Within HSE06 hybrid DFT, Sc on Hf's site next to interstitial H in monoclinic HfO2 (P21/c) (charge +1, spin 1/2, about C1 symmetry, nucleus: O with 2 Hf at 2.15 to 2.19 Å and 1 Sc at 2.27 Å, with the most spin) is found to have an isotropic hyperfine interaction with the oxygen-17 nucleus of -45.3 MHz, an anisotropic part b of the ¹⁷O hyperfine interaction (A∥ = a_iso + 2b) of -120 MHz, an eQV_zz/h at the ¹⁷O nucleus of -14.1 MHz, an asymmetry of the EFG tensor of 0.22, an atomic spin population (Voronoi partitioning) of 0.806 electrons and a local s-channel spin population (PAW-sphere projection) of 0.012 electrons.
The Sc–Sr complex (ScHf–SrHf) in HfZrO4 (Pc) (polar orthorhombic phase, Hf and Zr in alternate (001) planes, charge 0, spin 1/2, about C1 symmetry, nucleus: O with 1 O at 2.08 Å, 2 Zr at 2.19 to 2.32 Å and 2 Hf at 2.20 to 2.25 Å, 2.08 Å from the atom with the most spin) was studied in PBEsol on HSE06 geometries (remark: a lower, rearranged state exists), where its isotropic hyperfine interaction with the oxygen-17 nucleus equals -50.9 MHz, its anisotropic part b of the ¹⁷O hyperfine interaction (A∥ = a_iso + 2b) equals -53.4 MHz, its eQV_zz/h at the ¹⁷O nucleus equals -4.85 MHz and its atomic spin population (Voronoi partitioning) equals 0.336 electrons.